{"formula": "WGeSi", "sg": "I4mm", "xc": "OFR2", "density of states within about 0.4 eV of the Fermi level [states/eV per atom]": 0.189}
{"formula": "Ca₃Cu₂O₅", "sg": "Immm, No. 71", "xc": "r2SCAN-L", "density of states within about 0.4 eV of the Fermi level [states/eV per atom]": 0.193}
{"formula": "Ti₄GeN₂", "sg": "Cmcm, No. 63", "case": "zirconium atom occupying a titanium lattice site (Zr_Ti) (14-fold site), 1 out of 24", "xc": "DFT (PBEsol)", "density of states within about 0.4 eV of the Fermi level [states/eV per atom]": 0.484}
{"formula": "La₄Ge₃", "sg": "I4̄3d, No. 220", "case": "bismuth atom occupying a germanium lattice site (Bi_Ge), 1 out of 12", "xc": "DFT (PBEsol)", "remark": "doubtful", "density of states within about 0.4 eV of the Fermi level [states/eV per atom]": 0.625}
{"formula": "CaCu₄Si₃", "sg": "P4/mmm, No. 123", "xc": "HISS", "density of states within about 0.4 eV of the Fermi level [states/eV per atom]": 0.277}
{"formula": "Sr2Au4InGa3", "sg": "P-4m2", "xc": "WC", "density of states within about 0.4 eV of the Fermi level [states/eV per atom]": 0.438}
{"formula": "SrRu₂IrGa₄", "sg": "R3̄m, No. 166", "case": "neutral missing gallium atom (V_Ga) (4-fold site), 32-atom supercell", "xc": "DFT (r2SCAN)", "density of states within about 0.4 eV of the Fermi level [states/eV per atom]": 0.541}
{"formula": "La₃SnO₃", "sg": "P1̄, No. 2", "case": "selenium atom occupying an oxygen lattice site (Se_O) (site 3 of 3), 1 out of 12", "xc": "hybrid DFT (HSE06)", "remark": "doubtful", "density of states within about 0.4 eV of the Fermi level [states/eV per atom]": 0.158}
{"formula": "TiMo₆Co", "sg": "C2/m, No. 12", "case": "neutral missing molybdenum atom (V_Mo) (next to 3 Co, 10 Mo and 1 Ti), 24-atom supercell", "xc": "hybrid DFT (HSE06)", "density of states within about 0.4 eV of the Fermi level [states/eV per atom]": 0.578, "spin polarisation near the Fermi level [%]": 8.93, "net spin moment of the cell [μB]": 5.917, "largest spin moment on one atom [μB]": 2.072}
{"formula": "Sr₂Au₃Ga₆", "sg": "P6̄2m, No. 189", "xc": "r2SCAN+rVV10", "density of states within about 0.4 eV of the Fermi level [states/eV per atom]": 0.379}
{"formula": "La₈AsSe₄S₃", "sg": "R3̄m, No. 166", "xc": "optB88-vdW", "density of states within about 0.4 eV of the Fermi level [states/eV per atom]": 0.453}
{"formula": "SnPt₁₁Al₄", "sg": "Pm, No. 6", "case": "far configuration", "xc": "DFT (PBEsol)", "density of states within about 0.4 eV of the Fermi level [states/eV per atom]": 0.240}